Simulation summary

Crystal  System  Theory  Remark  Result
N on Ge's site with added H near the interface of pseudomorphic Si0.5Ge0.5 on Si(001)  3.1 Å into the Si0.5Ge0.5 from interface 1  DFT-HSE06  one site in one model; the passivant doesn't stay bonded at the defect; not checked against measurements  hydrogen binding energy (positive when bound, relative to the free atom) for a charge-conserving reaction at q = 0 2.61 eV; binding energy of H in the p-type limit (EF at the Si0.5Ge0.5 VBM, free-atom reference, positive if bound) 2.60 eV; H removal energy referenced to the free atom at EF = (Ec + Ev)/2 of Si0.5Ge0.5 (positive if bound) 2.57 eV
an O vacancy with added H near the interface of amorphous HfO2 on amorphous Al2O3  0.9 Å into the amorphous Al2O3 from interface 1  DFT-HSE06  one site in one model; a lower structure may be missing; not checked against measurements  energy required to remove the H atom to a free atom, with the Fermi level at midgap of amorphous HfO2 2.70 eV
O dangling bond (backed by one Si) with added H near the interface of SiO2 on 3C-SiC(001)  3.6 Å into the amorphous SiO2 from interface 1  HISS  one site in one model; a lower structure may be missing; the same calculation in HSE06 missed its lab check  hydrogen binding energy (positive when bound, relative to the free atom) for a charge-conserving reaction at q = 0 5.56 eV; binding energy (positive if bound) relative to a free H atom (Fermi level at the VBM of 3C-SiC) 5.56 eV; binding energy (positive if bound) relative to a free H atom (Fermi level at mid-gap of 3C-SiC) 5.56 eV
substitutional B on the Si site with added H near the Si4O5N2/Si(001) interface  3.5 Å into the Si from interface 1  DFT-r2SCAN  one site in one model; not checked against measurements  hydrogen binding energy (positive when bound, relative to the free atom) for a charge-conserving reaction at q = -1 1.40 eV; dissociation energy to release a free H atom with the Fermi level at the VBM of Si (positive if bound) 2.47 eV; binding energy Eb with respect to a free H atom (EF at Si mid-gap, Eb > 0 if bound) 2.10 eV; BE relative to gas-phase atomic H (EC − EF = 0 in Si, positive = favorable binding) 1.72 eV
near-interface V_As plus H for Al2O3 on Ga-terminated GaAs(001)  1.7 Å into the GaAs from interface 1, the upper cation-terminated (001) face of GaAs against Al2O3  HISS  one site in one model; includes a wider rearrangement of the stack; not checked against measurements  hydrogen binding energy (positive when bound, relative to the free atom) for a charge-conserving reaction at q = -1 1.87 eV
Si on Ga's site with added H near the interface of Al2O3 on cation-terminated In0.5Ga0.5As(001)  3.7 Å into the In0.5Ga0.5As from interface 1, the upper cation-terminated (001) face of In0.5Ga0.5As against Al2O3  HISS  one site in one model; not checked against measurements  hydrogen binding energy (positive when bound, relative to the free atom) for a charge-conserving reaction at q = +1 0.95 eV; energy released on binding a free H atom with the Fermi level at the bottom of the In0.5Ga0.5As conduction band 1.66 eV
O-deficient site (V_O) with added H close to the a-HfO2/a-In2O3 interface  5.4 Å into the amorphous HfO2 from interface 1  DFT-r2SCAN  one site in one model; the defect moves or rebonds away from this site; a lower structure may be missing; the passivant doesn't stay bonded at the defect; includes a wider rearrangement of the stack; not checked against measurements  energy required to remove the H atom to a free atom, with the Fermi level at the VBM of amorphous In2O3 4.48 eV; energy required to remove the H atom to a free atom, with the Fermi level at midgap of amorphous In2O3 3.91 eV; H binding energy with EF at the conduction band edge of a-In2O3 (free-atom reference, positive = bound) 3.35 eV